Calculations on TlAlF₆ [R3̄, rhombohedral] with HSE06 yield a V/N of 14 Å3/atom.
With EV93, we obtain for GdCuSTe [R3̄m, rhombohedral] (+1% strain applied along the [0001] axis) a calculated energy band gap of 0.7 eV.
With LDA, we obtain for Ti₅C₄O [R3̄m, rhombohedral] (remark: doubtful: it includes the strain energy of another functional's geometry) a heat of formation of -1.4 eV/atom.
Calculations on NdCuSn₃ [I4mm, tetragonal] with HSE06 (remark: not the ground state) yield a largest single-site spin moment (m_max) of 3.187 μ_B.